Computed values

1. Mg$_{2}$Au$_{6}$ZnAl [#2]: r2SCAN CIE 1976 lightness 88, a* coordinate in CIELAB color space 0.00, colour coordinate b* 5, CIELAB chroma C* 5
2. Sr$_{2}$Pd$_{3}$Cu [#166]: r2SCAN CIE 1976 lightness 79, a* coordinate in CIELAB color space -3, colour coordinate b* 6, CIELAB chroma C* 6
3. Sr$_{3}$ZnAl [#63]: r²SCAN+rVV10 CIE 1976 lightness 79, a* coordinate in CIELAB color space 8, colour coordinate b* -1, CIELAB chroma C* 8
4. CaPdAg [#74]: r2SCAN CIE 1976 lightness 80, a* coordinate in CIELAB color space 5, colour coordinate b* 2, CIELAB chroma C* 5
5. Mg$_{3}$PdIn$_{3}$Ge$_{2}$ [#189]: r2SCAN CIE 1976 lightness 83, a* coordinate in CIELAB color space 5, colour coordinate b* -1, CIELAB chroma C* 6
6. Co4ZnGa5 [P4/mmm]: r2SCAN CIE 1976 lightness 79, a* coordinate in CIELAB color space -1, colour coordinate b* 1, CIELAB chroma C* 2
7. AgGa4Al [C2/c]: r2SCAN CIE 1976 lightness 93, a* coordinate in CIELAB color space 0.00, colour coordinate b* 0.00, CIELAB chroma C* 1
8. YAl$_{3}$Ge$_{3}$ [#148]: r2SCAN CIE 1976 lightness 73, a* coordinate in CIELAB color space 1, colour coordinate b* -6, CIELAB chroma C* 6